DFT results

amorphous InGaZnO4, O atom (bonded to 2 In, 1 Ga and 1 Zn; 2.88 Å from the defect) at interstitial H (charge -1; as H on metal; nearest metals Ga at 1.5 Å, Zn at 2.3 Å, Ga at 2.5 Å, Ga at 2.9 Å and Zn at 3.0 Å); DFT (r2SCAN) (remark: not checked against measurements; a learned potential made the glass; the structure isn't a minimum in HSE06; usually not the lowest form at this charge; without the cell's charged background, about 0.2 eV higher per unit of positive charge; with the core hole its sign may differ); initial-state ΔBE(O 1s) vs. the O mean in the defect-free film: -0.03 eV; change in the atom's initial-state O 1s binding energy on introducing the defect: 0.29 eV